DFT results

| crystal | space group | case | functional | remark | defect–dislocation binding energy at midgap EF, q = 0 at the core and q = +1 in the bulk, positive for attraction [eV] |
|---|---|---|---|---|---|
| SiC | F-43m | W substituting for Si at the C core of a 90° Shockley partial, Burgers vector 1/6⟨112⟩, line along ⟨110⟩, glide plane (111), core structure: glide set, with the double-period reconstruction, one defect per 12.3 Å of line | dielectric-dependent r²SCAN hybrid on r²SCAN geometries | the same calculation in r2SCAN missed its lab check in Si | 1.65 |